Relaxed structures from a DFT study of these cases:
- an O vacancy with added 2 H near the interface of amorphous ZrO2 on amorphous SiO2
- an O vacancy near the interface of amorphous ZrO2 on amorphous SiO2

They can include metastable forms and reference structures, such as a clean host or a free molecule. Learned potentials proposed many of the starting structures, and made any amorphous part.

A periodic cell (H2O149Si35Zr40, charge +3, net moment 1 μB), relaxed in HSE06:
226
Lattice="11 0 0 0 11 0 0 0 24.5741" pbc="T T T"
Zr 8.1 7.42 0.008
Si 8.033 2.348 0.258
O 7.092 3.717 0.269
Zr 3.249 10.71 0.311
O 0.75 8.65 0.447
O 1.238 3.256 0.598
O 7.057 1.227 0.98
Zr 4.355 7.558 0.954
O 9.345 2.8 1.128
Zr 10.708 4.686 1.131
O 8.852 5.773 1.185
O 6.267 8.017 1.274
Zr 10.776 10.234 1.268
O 1.562 0.232 1.446
O 9.034 8.675 1.436
Zr 7.298 10.036 1.532
O 3.934 0.822 1.971
O 3.368 9.191 1.995
O 9.114 0.149 2.06
Zr 2.246 2.142 2.138
O 0.582 5.971 2.409
O 4.177 3.281 2.494
Zr 5.694 1.891 2.63
O 3.453 6.624 2.552
Zr 7.843 4.899 2.688
O 5.867 10.741 2.932
O 7.428 2.942 3.031
O 0.225 9.033 2.994
O 0.285 1.704 3.148
Zr 9.297 1.902 3.188
O 9.769 4.192 3.221
Zr 1.732 7.643 3.322
O 7.654 9.175 3.393
O 1.76 3.687 3.459
O 5.942 5.304 3.497
Zr 9.409 8.234 3.547
Zr 3.705 10.438 3.581
Zr 3.852 4.92 3.7
O 8.259 6.475 3.936
O 2.725 1.147 4.212
Zr 0.268 5.088 4.417
O 8.31 0.586 4.504
O 5.518 1.637 4.588
O 2.759 8.79 4.604
O 2.175 6.006 4.715
O 10.944 7.147 4.67
Zr 6.74 10.152 4.881
Zr 1.094 2.106 5.069
Zr 6.615 6.235 5.293
O 4.731 10.216 5.254
O 9.89 2.442 5.371
O 6.179 8.223 5.437
O 3.76 3.805 5.453
O 9.293 8.954 5.503
O 0.229 0.252 5.643
O 4.573 6.227 5.634
O 1.145 3.953 5.92
O 7.377 4.462 5.942
Zr 4.299 1.939 6.091
O 10.058 5.373 6.181
Zr 9.235 0.502 6.282
Zr 4.242 8.351 6.255
Zr 9.997 7.401 6.593
Zr 8.953 3.743 6.746
Zr 2.725 5.229 6.668
O 2.241 1.571 6.813
O 7.369 10.726 6.777
O 7.967 6.883 7.003
Zr 1.118 10.306 7.145
O 2.961 9.728 7.26
O 0.646 8.3 7.41
O 4.778 0.5 7.481
O 5.635 2.759 7.473
O 8.449 1.913 7.588
O 3.276 6.995 7.651
O 10.156 10.515 7.939
O 5.172 8.719 8.018
O 3.211 3.81 8.137
O 1.203 5.643 8.129
Zr 6.613 0.988 8.214
O 0.001 3.031 8.361
Zr 1.816 2.329 8.731
O 8.737 4.364 8.781
Zr 7.79 6.254 8.841
O 1.522 0.234 8.988
O 5.816 5.557 8.967
O 9.822 6.798 8.996
Zr 3.817 10.544 9.014
Zr 1.752 7.412 9.106
Zr 4.986 3.708 9.169
Zr 10.84 4.806 9.418
Zr 4.877 7.489 9.517
O 3.713 1.704 9.662
O 3.191 8.732 9.734
O 5.797 10.755 9.661
O 8.273 0.367 9.758
O 6.583 2.555 9.841
O 6.996 7.802 9.798
Zr 10.341 10.533 9.899
O 3.354 6.233 10.21
O 0.473 8.776 10.169
Zr 8.549 2.368 10.322
O 1.401 3.605 10.543
Zr 7.139 9.704 10.748
O 10.512 1.333 10.785
O 0.875 6.206 10.756
O 9.114 9.205 10.855
Zr 10.172 7.437 11.02
O 4.141 3.813 11.146
O 9.787 3.888 11.13
O 8.285 5.874 11.218
O 5.233 8.566 11.345
H 8.786 5.003 11.403
O 3.801 10.767 11.454
Zr 2.613 5.136 11.647
Zr 4.098 1.802 11.699
H 7.55 5.985 11.834
Zr 0.184 2.757 12.119
O 8.149 2.144 12.239
Si 4.212 9.433 12.271
O 7.231 10.724 12.378
O 2.275 1.992 12.532
O 5.627 1.745 12.886
O 2.922 8.689 12.934
Si 7.136 1.173 13.076
O 9.889 7.174 13.161
O 0.918 4.341 13.306
O 3.437 5.929 13.263
O 7.383 8.166 13.317
O 5.114 9.779 13.595
O 0.188 1.721 13.826
Si 1.746 1.395 13.998
O 2.048 10.846 14.003
Si 8.462 7.284 14.101
Si 6.134 8.743 14.285
Si 2.263 9.3 14.291
O 0.793 8.654 14.423
O 9.62 4.084 14.539
O 7.818 5.865 14.453
O 7.519 1.002 14.64
Si 4.318 6.084 14.608
O 5.34 7.368 14.579
Si 10.773 7.485 14.628
Si 0.195 4.528 14.776
O 5.086 4.66 14.787
O 2.628 2.168 15.071
O 0.404 6.118 15.085
O 9.357 7.886 15.328
Si 8.384 4.668 15.435
O 6.993 9.514 15.419
O 3.098 9.128 15.642
O 7.16 3.74 15.93
Si 7.66 10.961 15.868
O 3.487 6.287 15.99
O 0.661 3.807 16.118
Si 5.541 3.872 16.138
O 4.848 2.417 16.337
O 9.197 10.968 16.4
Si 3.315 1.938 16.529
O 9.121 5.299 16.705
O 3.021 0.415 16.922
O 0.282 1.387 17.115
Si 3.333 9.852 17.083
O 6.853 0.377 17.196
Si 0.877 2.876 17.427
O 5.029 4.743 17.416
Si 4.185 6.139 17.456
O 4.846 9.833 17.538
O 2.486 2.818 17.604
Si 9.945 0.65 17.678
O 5.283 7.286 17.736
O 2.485 9.029 18.167
Si 8.934 5.689 18.257
Si 6.151 10.386 18.251
O 7.625 6.551 18.412
O 9.114 1.82 18.463
O 3.062 6.408 18.587
O 6.988 9.054 18.647
O 10.207 6.552 18.705
O 0.162 3.402 18.781
Si 6.459 7.534 18.813
O 10.266 10.538 18.807
O 8.733 4.346 19.112
Si 2.631 7.838 19.263
Si 9.669 3.067 19.351
O 5.912 0.218 19.604
O 1.205 7.673 19.922
Si 10.686 7.236 20.078
O 5.998 7.183 20.328
Si 9.82 10.171 20.325
O 3.672 8.287 20.433
O 9.838 8.564 20.462
O 8.336 10.714 20.656
Si 6.912 0.448 20.845
O 7.118 2.029 21.05
O 9.603 2.777 20.955
O 10.545 6.131 21.266
Si 4.768 7.497 21.332
O 10.857 10.876 21.368
Si 8.274 2.775 21.884
O 4.049 6.167 21.913
O 6.184 10.883 22.166
O 7.773 4.249 22.318
O 5.378 8.409 22.553
O 1.133 7.494 22.726
Si 0.426 0.314 22.803
O 1.014 1.841 22.815
Si 10.783 6.551 22.807
O 2.632 4.051 23.016
O 5.216 4.133 23.067
Si 3.903 5.087 23.124
Si 6.061 9.715 23.235
O 1.726 10.268 23.15
O 8.465 1.997 23.314
O 9.525 7.419 23.297
Si 6.698 4.59 23.48
Si 1.985 2.76 23.746
Si 1.621 8.655 23.69
O 10.966 5.354 23.886
O 6.771 6.133 23.856
O 10.447 0.026 24.032
O 7.475 9.379 23.985
O 3.179 8.615 24.129
O 3.063 1.74 24.413
O 3.898 5.919 24.509
O 5.211 10.254 24.529

A periodic cell (H2O149Si35Zr40, charge +2), relaxed in HSE06:
226
Lattice="11 0 0 0 11 0 0 0 24.5741" pbc="T T T"
O 7.057 3.688 0.124
Zr 8.059 7.381 0.077
Si 8.022 2.372 0.207
Zr 3.283 10.754 0.268
O 0.764 8.679 0.46
O 1.216 3.275 0.57
Zr 4.355 7.585 0.925
O 7.072 1.248 0.96
O 9.337 2.81 1.086
Zr 10.644 4.671 1.134
O 6.263 8.023 1.247
Zr 10.799 10.299 1.242
O 1.585 0.267 1.324
O 8.756 5.815 1.386
O 9.039 8.716 1.408
Zr 7.289 10.089 1.506
O 3.969 0.864 1.912
O 9.107 0.145 2.024
O 3.374 9.236 1.956
Zr 2.253 2.137 2.1
O 0.643 5.923 2.329
O 4.206 3.339 2.509
O 3.457 6.681 2.515
Zr 5.693 1.941 2.697
O 5.85 10.802 2.948
O 0.267 1.655 3.042
O 7.415 2.998 2.986
Zr 7.882 4.971 3.035
O 0.243 9.116 2.96
Zr 9.311 1.916 3.123
O 9.825 4.177 3.228
Zr 1.714 7.681 3.266
O 7.594 9.192 3.349
Zr 9.389 8.315 3.439
O 1.744 3.625 3.459
O 5.942 5.473 3.557
Zr 3.712 10.467 3.55
Zr 3.92 5.007 3.675
O 2.601 1.067 3.999
O 8.315 6.65 4.188
O 8.25 0.621 4.425
Zr 0.388 5.057 4.351
O 10.949 7.158 4.498
O 2.742 8.793 4.575
O 5.433 1.698 4.667
O 2.22 6.02 4.672
Zr 6.709 10.176 4.875
Zr 1.155 2.06 5.034
O 10.006 2.384 5.246
O 4.708 10.202 5.252
O 3.897 3.905 5.415
O 7.556 4.43 5.43
O 9.321 9.069 5.383
Zr 6.586 6.294 5.479
O 6.2 8.254 5.492
O 0.322 0.221 5.707
O 4.555 6.316 5.659
O 1.254 3.926 5.897
O 10.151 5.332 6.027
Zr 9.256 0.426 6.152
Zr 4.191 8.39 6.223
Zr 4.492 2.187 6.347
Zr 9.869 7.339 6.313
Zr 8.983 3.697 6.533
O 2.467 1.664 6.698
Zr 2.765 5.183 6.666
O 7.364 10.678 6.76
O 8.018 6.73 7.079
Zr 0.942 10.085 7.185
O 8.42 1.879 7.267
O 0.461 8.06 7.327
O 2.883 9.748 7.333
O 4.927 0.567 7.594
O 3.15 7.03 7.555
O 5.951 2.857 7.671
O 9.939 10.383 7.844
O 5.112 8.714 8.02
O 3.429 3.73 8.063
O 1.21 5.515 8.152
Zr 6.817 0.945 8.287
O 0.079 2.957 8.278
O 8.886 4.348 8.45
O 5.654 5.745 8.469
Zr 1.885 2.234 8.591
O 1.132 0.305 8.782
Zr 7.699 6 8.988
Zr 1.755 7.34 9.008
Zr 3.981 10.419 9.006
Zr 5.165 3.881 9.306
Zr 10.791 4.63 9.367
Zr 4.874 7.425 9.506
O 3.442 1.383 9.666
O 9.587 6.46 9.669
O 3.182 8.652 9.742
O 6.056 10.445 9.683
O 8.453 1.009 9.76
Zr 10.208 10.774 9.808
O 0.451 8.854 9.864
O 6.93 7.573 10.002
O 6.01 2.159 10.196
O 3.411 6.112 10.176
O 6.981 4.508 10.258
O 1.401 3.587 10.495
O 0.912 6.202 10.65
Zr 7.999 2.789 10.733
O 9.077 9.293 10.822
O 9.813 3.711 11.03
Zr 10.4 7.706 11.034
O 10.935 0.986 11.141
O 4.037 3.773 11.119
Zr 7.044 9.418 11.063
Zr 2.474 5.019 11.54
O 5.112 8.407 11.488
O 3.877 10.678 11.511
Zr 4.204 1.741 11.586
Zr 0.226 2.64 12.083
H 8.879 6.6 12.346
Si 4.197 9.391 12.4
O 7.251 10.85 12.367
O 2.387 2.016 12.549
O 7.958 2.342 12.611
O 0.235 7.65 12.8
O 5.478 1.66 13.072
O 0.998 4.388 13.216
H 3.169 7.089 13.213
O 7.241 8.195 13.194
O 2.931 8.657 13.173
Si 7.011 1.179 13.25
O 3.442 6.136 13.353
Si 8.331 7.075 13.65
O 5.165 9.767 13.671
O 0.303 1.875 13.929
Si 1.844 1.44 14
O 1.98 10.853 13.991
O 7.665 5.83 14.393
Si 0.019 7.558 14.385
Si 6.173 8.732 14.371
O 9.632 4.188 14.483
Si 2.263 9.39 14.519
O 9.423 7.784 14.589
Si 0.231 4.57 14.68
Si 4.37 6.11 14.748
O 5.39 7.366 14.717
O 7.43 0.926 14.782
O 5.015 4.638 14.83
O 0.428 6.143 14.995
O 0.921 8.699 15.049
O 2.764 2.073 15.131
Si 8.381 4.737 15.38
O 7.099 9.42 15.49
O 3.312 9.362 15.72
O 7.187 3.779 15.928
O 0.687 3.838 16.033
Si 7.724 10.88 15.958
O 3.501 6.333 16.087
Si 5.58 3.879 16.183
O 4.928 2.425 16.445
O 9.285 10.942 16.392
Si 3.384 1.966 16.618
O 9.08 5.452 16.632
O 0.356 1.419 17.088
O 3.105 0.503 17.205
Si 3.407 9.932 17.231
O 6.969 0.283 17.313
Si 0.911 2.937 17.356
O 5.077 4.774 17.449
Si 4.223 6.159 17.546
O 2.518 2.942 17.573
Si 10.035 0.656 17.654
O 4.904 9.822 17.702
O 5.329 7.296 17.806
Si 8.961 5.718 18.216
O 2.497 9.032 18.196
O 9.184 1.813 18.43
Si 6.218 10.362 18.386
O 7.665 6.559 18.511
O 0.189 3.458 18.709
O 3.103 6.417 18.674
O 10.247 6.548 18.698
O 7.03 9.032 18.813
O 10.343 10.547 18.788
Si 6.486 7.515 18.912
O 8.75 4.33 18.991
Si 9.711 3.087 19.291
Si 2.643 7.86 19.31
O 5.94 0.242 19.691
O 1.219 7.669 19.962
Si 10.69 7.244 20.081
Si 9.869 10.194 20.301
O 5.974 7.125 20.394
O 9.852 8.586 20.431
O 3.691 8.354 20.452
O 8.396 10.761 20.64
Si 6.98 0.491 20.89
O 9.655 2.835 20.9
O 7.176 2.074 21.027
O 10.5 6.163 21.279
O 10.912 10.895 21.331
Si 4.751 7.534 21.37
Si 8.337 2.829 21.851
O 3.961 6.25 21.943
O 7.801 4.299 22.238
O 6.281 10.939 22.227
O 5.394 8.465 22.549
Si 0.446 0.331 22.78
O 1.021 1.861 22.789
Si 10.712 6.585 22.828
O 1.082 7.503 22.755
O 5.207 4.191 22.932
O 2.609 4.094 23.001
Si 3.887 5.117 23.111
O 1.734 10.277 23.126
O 8.529 2.036 23.269
O 9.466 7.456 23.323
Si 6.11 9.737 23.253
Si 6.694 4.605 23.387
Si 1.976 2.792 23.728
Si 1.615 8.673 23.691
O 6.777 6.142 23.791
O 10.844 5.364 23.889
O 10.442 0.034 23.983
O 7.504 9.373 24.002
O 3.184 8.626 24.092
O 3.085 1.787 24.36
O 3.93 5.91 24.516
O 5.251 10.264 24.541

A periodic cell (H2O149Si35Zr40, charge +2), relaxed in HSE06:
226
Lattice="11 0 0 0 11 0 0 0 24.5741" pbc="T T T"
Si 7.995 2.4 0.23
O 7.053 3.748 0.176
Zr 3.253 10.757 0.288
O 0.728 8.697 0.43
O 1.21 3.278 0.564
Zr 4.333 7.591 0.928
O 7.037 1.283 0.976
O 9.304 2.847 1.111
Zr 10.676 4.685 1.123
O 6.24 8.027 1.219
Zr 10.767 10.305 1.235
O 8.787 5.871 1.291
O 1.556 0.281 1.354
O 9.017 8.741 1.367
Zr 7.267 10.108 1.496
O 3.956 0.865 1.933
O 9.079 0.171 2.022
O 3.361 9.244 1.978
Zr 2.244 2.154 2.11
O 0.628 5.946 2.338
O 4.179 3.339 2.518
O 3.453 6.676 2.538
Zr 5.673 1.947 2.73
Zr 7.861 4.981 2.84
O 0.2 9.083 2.939
O 7.399 3.007 3.042
O 5.864 10.806 2.969
O 0.231 1.713 3.062
Zr 9.267 1.929 3.161
O 9.775 4.219 3.209
Zr 1.703 7.689 3.286
O 7.569 9.143 3.302
Zr 9.352 8.252 3.395
O 1.714 3.656 3.451
O 5.96 5.359 3.597
Zr 3.729 10.478 3.568
Zr 3.9 5.005 3.705
O 2.591 1.077 4.035
O 8.263 6.531 4.114
O 8.248 0.612 4.446
Zr 0.319 5.07 4.37
O 10.919 7.161 4.495
O 2.732 8.815 4.587
O 5.366 1.692 4.675
O 2.172 6.029 4.702
Zr 6.767 10.095 4.891
Zr 1.105 2.087 5.006
O 4.754 10.149 5.248
O 9.914 2.447 5.326
O 9.202 9.014 5.326
O 3.782 3.837 5.419
O 0.221 0.263 5.539
Zr 6.609 6.184 5.494
O 6.237 8.177 5.526
O 4.544 6.252 5.575
O 1.184 3.926 5.9
O 7.483 4.402 5.865
O 10.102 5.37 6.065
Zr 9.202 0.512 6.224
Zr 4.242 8.338 6.201
Zr 9.924 7.416 6.321
Zr 4.409 2.121 6.359
Zr 2.732 5.152 6.649
O 2.302 1.521 6.762
Zr 9.038 3.726 6.762
O 7.362 10.722 6.76
Zr 1.082 10.368 7.064
O 8.137 6.865 7.155
O 0.504 8.286 7.224
O 2.85 9.543 7.378
O 8.442 1.896 7.504
O 4.846 0.504 7.598
O 5.761 2.849 7.64
O 3.314 6.93 7.598
O 10.159 10.511 7.797
O 1.133 5.697 8.024
O 5.15 8.752 7.974
O 3.331 3.715 8.096
O 0.118 3.101 8.306
O 5.861 5.758 8.333
Zr 6.718 0.928 8.367
Zr 1.883 2.268 8.727
Zr 1.74 7.542 8.742
O 8.831 4.373 8.763
O 1.362 0.272 8.879
Zr 7.809 6.229 9.034
Zr 3.886 10.405 9.053
Zr 5.16 4.002 9.32
Zr 10.933 4.753 9.448
Zr 4.933 7.402 9.399
O 8.294 0.034 9.598
O 3.545 1.429 9.737
O 9.746 6.575 9.713
O 3.248 8.517 9.734
O 5.8 10.552 9.821
Zr 10.349 10.657 9.815
O 0.594 8.914 9.899
O 6.488 2.391 9.953
O 6.928 7.805 9.973
O 3.889 5.75 10.09
O 1.459 3.612 10.534
O 6.863 4.933 10.528
O 1.226 6.298 10.543
Zr 8.007 3.395 10.798
Zr 7.397 9.74 10.85
O 10.695 1.257 10.883
O 9.394 9.244 11.079
O 4.113 3.578 11.192
O 9.93 4.032 11.178
Zr 10.682 7.682 11.159
Zr 2.733 5.071 11.549
O 3.702 10.504 11.489
Zr 4.015 1.605 11.72
O 4.745 7.998 11.674
Zr 0.193 2.722 12.118
H 4.534 7.181 12.187
H 9.004 6.613 12.267
O 7.433 10.945 12.352
O 7.956 2.516 12.548
Si 4.051 9.29 12.471
O 2.233 1.828 12.634
O 5.517 1.619 12.945
O 0.43 7.469 12.937
O 7.326 8.22 13.045
O 3.623 6.017 13.115
Si 7.089 1.287 13.172
O 0.981 4.323 13.319
O 2.862 8.706 13.377
Si 8.385 7.09 13.54
O 5.227 9.779 13.484
O 0.114 1.87 13.924
Si 1.609 1.321 14.099
O 1.552 10.737 14.112
O 7.674 5.84 14.245
Si 6.242 8.749 14.193
Si 0.065 7.441 14.505
O 5.431 7.4 14.524
O 9.466 7.752 14.526
O 9.579 4.188 14.567
Si 4.387 6.144 14.551
O 7.458 1.034 14.722
Si 2.153 9.374 14.679
Si 0.188 4.495 14.757
O 5.046 4.681 14.76
O 2.624 1.856 15.203
O 0.383 6.037 15.175
O 0.927 8.542 15.278
O 7.122 9.47 15.325
Si 8.307 4.816 15.36
O 3.256 9.591 15.811
O 7.15 3.825 15.911
O 3.578 6.447 15.933
Si 7.667 10.929 15.867
O 0.584 3.7 16.088
Si 5.538 3.921 16.113
O 4.878 2.461 16.297
O 9.195 10.958 16.417
Si 3.38 1.975 16.634
O 8.847 5.662 16.617
O 6.758 0.259 17.151
O 0.366 1.31 17.158
O 3.307 0.6 17.442
Si 0.897 2.847 17.411
O 4.969 4.764 17.381
Si 4.317 6.256 17.386
Si 3.386 10.012 17.363
O 2.503 2.961 17.561
O 5.619 7.189 17.585
Si 10.003 0.585 17.682
O 4.832 9.628 17.893
Si 8.932 5.708 18.223
O 2.361 9.189 18.282
Si 6.205 10.312 18.319
O 9.167 1.722 18.496
O 3.27 6.655 18.54
O 10.291 6.447 18.66
O 7.142 9.036 18.657
O 0.205 3.347 18.782
O 8.76 4.237 18.834
O 10.295 10.444 18.785
O 7.766 6.535 18.893
Si 6.553 7.536 18.857
Si 9.696 3.032 19.298
Si 2.626 7.948 19.298
O 6.012 0.206 19.629
O 1.242 7.52 19.909
Si 10.707 7.154 20.046
O 5.838 7.306 20.284
Si 9.865 10.116 20.313
O 9.899 8.509 20.436
O 3.554 8.438 20.544
O 8.397 10.669 20.705
Si 6.992 0.444 20.871
O 9.616 2.869 20.916
O 7.184 2.029 21.018
O 10.522 6.096 21.268
O 10.908 10.863 21.322
Si 4.677 7.597 21.352
Si 8.298 2.824 21.858
O 3.972 6.251 21.912
O 7.746 4.289 22.242
O 6.216 10.932 22.185
O 5.356 8.464 22.566
O 1.086 7.518 22.725
Si 0.436 0.333 22.765
O 1.014 1.864 22.775
Si 10.732 6.575 22.797
O 2.597 4.098 22.991
O 5.182 4.193 22.971
Si 3.867 5.136 23.095
O 1.73 10.293 23.125
Si 6.063 9.756 23.239
O 8.484 2.056 23.293
O 9.473 7.448 23.266
Si 6.668 4.623 23.404
Si 1.969 2.793 23.718
Si 1.599 8.686 23.675
O 6.76 6.165 23.779
O 10.882 5.383 23.887
O 10.434 0.052 23.975
O 7.474 9.412 23.974
O 3.16 8.642 24.111
O 3.067 1.788 24.372
O 3.891 5.936 24.497
O 5.226 10.293 24.539
Zr 8.053 7.437 24.569

A periodic cell (H2O149Si35Zr40, charge +1, net moment 1 μB), relaxed in HSE06:
226
Lattice="11 0 0 0 11 0 0 0 24.5741" pbc="T T T"
O 7.032 3.72 0.079
Zr 8.019 7.393 0.067
Si 7.978 2.397 0.178
Zr 3.269 10.793 0.238
O 0.728 8.733 0.453
O 1.174 3.293 0.554
O 7.024 1.29 0.945
Zr 4.309 7.613 0.898
O 9.297 2.834 1.052
Zr 10.601 4.691 1.131
O 6.217 8.035 1.19
O 1.576 0.301 1.283
Zr 10.772 10.368 1.252
O 9.004 8.765 1.356
O 8.712 5.902 1.47
Zr 7.25 10.129 1.46
O 3.954 0.912 1.887
O 3.369 9.285 1.919
O 9.044 0.175 1.981
Zr 2.216 2.154 2.087
O 0.647 5.921 2.29
O 4.183 3.399 2.537
O 3.442 6.72 2.505
Zr 5.662 1.992 2.727
O 0.196 9.152 2.933
O 5.822 10.833 2.941
O 0.209 1.599 2.986
O 7.382 3.063 2.988
Zr 9.268 1.944 3.096
O 9.813 4.193 3.209
Zr 7.878 5.033 3.155
Zr 1.665 7.711 3.241
O 7.528 9.176 3.278
O 1.639 3.584 3.448
Zr 9.331 8.325 3.372
Zr 3.709 10.497 3.525
Zr 3.958 5.085 3.705
O 5.954 5.518 3.658
O 2.558 1.068 3.965
Zr 0.385 5.064 4.333
O 8.33 6.701 4.316
O 8.205 0.647 4.369
O 10.929 7.184 4.415
O 2.722 8.818 4.53
O 5.372 1.73 4.673
O 2.196 6.039 4.659
Zr 6.694 10.148 4.852
Zr 1.129 2.058 5.021
O 9.996 2.4 5.209
O 4.691 10.202 5.242
O 9.243 9.139 5.288
O 3.849 3.903 5.397
O 7.618 4.468 5.473
O 6.165 8.215 5.468
O 4.494 6.316 5.631
O 0.284 0.226 5.679
Zr 6.551 6.27 5.684
O 1.234 3.928 5.877
O 10.168 5.385 6.007
Zr 9.212 0.434 6.1
Zr 9.826 7.398 6.216
Zr 4.14 8.398 6.183
Zr 4.463 2.204 6.397
Zr 9.067 3.723 6.572
Zr 2.751 5.168 6.65
O 2.41 1.622 6.708
O 7.314 10.745 6.697
O 8.081 6.847 7.128
O 8.43 1.918 7.225
O 0.415 8.156 7.218
Zr 0.901 10.209 7.237
O 2.786 9.632 7.448
O 4.895 0.612 7.624
O 3.239 6.988 7.583
O 5.912 2.934 7.672
O 9.86 10.402 7.814
O 5.143 8.745 7.916
O 3.416 3.697 8.049
O 1.186 5.611 8.061
O 0.124 3.066 8.224
O 5.835 5.757 8.193
Zr 6.803 1.058 8.251
O 8.916 4.397 8.482
Zr 1.908 2.232 8.627
O 0.923 0.455 8.807
Zr 1.698 7.495 8.802
Zr 7.752 6.048 9.007
Zr 4.18 10.255 9.073
Zr 5.119 4.006 9.378
Zr 10.873 4.685 9.36
Zr 4.879 7.364 9.384
O 6.309 10.523 9.565
O 3.34 1.212 9.739
O 8.486 1.192 9.73
O 9.669 6.487 9.716
O 3.187 8.488 9.755
O 0.45 8.979 9.776
Zr 10.11 10.87 9.798
O 3.865 5.734 10.097
O 6.868 7.527 10.093
O 5.976 2.224 10.179
O 6.935 4.605 10.278
O 1.433 3.586 10.453
O 1.136 6.335 10.543
Zr 7.962 2.875 10.759
O 9.043 9.296 10.751
O 9.846 3.724 11.023
Zr 10.501 7.787 11
Zr 7.02 9.41 11.012
O 3.978 3.618 11.239
O 10.839 0.932 11.295
O 4.286 10.459 11.398
Zr 4.171 1.649 11.588
Zr 2.613 5.103 11.606
O 4.754 7.963 11.794
Zr 0.3 2.673 11.972
H 8.918 6.58 12.233
H 4.512 7.146 12.305
O 7.286 10.805 12.356
Si 4.13 9.323 12.517
O 2.355 1.684 12.617
O 7.869 2.346 12.604
O 0.272 7.639 12.771
O 5.441 1.534 13.083
O 1.124 4.396 13.06
O 7.253 8.117 13.147
Si 6.993 1.123 13.236
O 3.632 6.036 13.174
O 2.697 9.077 13.177
Si 8.359 6.983 13.554
O 5.188 9.652 13.711
O 0.39 2.348 14.048
Si 1.743 1.442 14.125
O 7.696 5.715 14.264
Si 0.049 7.37 14.346
O 1.28 10.923 14.326
Si 6.235 8.632 14.375
O 9.628 4.052 14.462
O 9.448 7.647 14.522
Si 0.278 4.28 14.577
Si 4.37 6.04 14.626
Si 1.995 9.512 14.589
O 5.453 7.274 14.733
O 7.455 0.877 14.761
O 5.033 4.572 14.816
O 0.404 5.913 14.833
O 0.914 8.468 15.13
O 2.814 1.899 15.207
Si 8.407 4.682 15.324
O 7.197 9.352 15.449
O 3.15 9.644 15.682
O 7.209 3.763 15.936
Si 7.799 10.824 15.914
O 3.486 6.299 15.969
O 0.713 3.844 16.086
Si 5.6 3.865 16.174
O 9.368 10.944 16.33
O 4.969 2.406 16.484
O 9.075 5.462 16.562
Si 3.432 1.957 16.707
O 0.422 1.411 17.113
Si 3.414 9.995 17.227
O 7.081 0.198 17.298
Si 0.951 2.945 17.39
O 5.057 4.777 17.415
Si 4.167 6.14 17.446
O 3.192 0.564 17.463
O 4.964 9.795 17.482
Si 10.076 0.65 17.622
O 2.559 2.987 17.593
O 5.245 7.286 17.793
Si 8.929 5.707 18.144
O 2.539 9.034 18.16
Si 6.223 10.299 18.303
O 9.21 1.807 18.381
O 7.586 6.484 18.429
O 3.022 6.389 18.563
O 10.175 6.574 18.671
O 0.217 3.434 18.751
O 6.978 8.962 18.804
O 10.348 10.537 18.763
O 8.764 4.317 18.926
Si 6.427 7.447 18.876
Si 2.623 7.828 19.239
Si 9.712 3.076 19.264
O 5.899 0.196 19.593
O 1.192 7.668 19.894
Si 10.662 7.25 20.047
Si 9.844 10.201 20.27
O 5.948 7.056 20.373
O 3.678 8.304 20.385
O 9.841 8.597 20.421
O 8.357 10.754 20.561
Si 6.928 0.462 20.803
O 9.595 2.818 20.869
O 7.117 2.045 20.966
O 10.483 6.179 21.258
Si 4.724 7.504 21.331
O 10.853 10.924 21.318
Si 8.266 2.808 21.802
O 3.907 6.244 21.916
O 6.232 10.901 22.137
O 7.726 4.283 22.167
O 5.352 8.448 22.508
O 1.033 7.536 22.75
Si 0.4 0.358 22.765
O 0.975 1.889 22.767
Si 10.665 6.614 22.81
O 5.156 4.202 22.918
O 2.553 4.12 22.984
Si 3.839 5.129 23.097
O 1.693 10.308 23.096
O 8.459 2.037 23.233
Si 6.074 9.728 23.198
Si 6.655 4.617 23.341
O 9.413 7.481 23.291
Si 1.93 2.814 23.712
O 6.767 6.154 23.733
Si 1.569 8.712 23.68
O 10.776 5.397 23.883
O 10.407 0.07 23.976
O 7.465 9.381 23.957
O 3.143 8.659 24.065
O 3.057 1.818 24.321
O 3.889 5.932 24.493
O 5.227 10.292 24.479
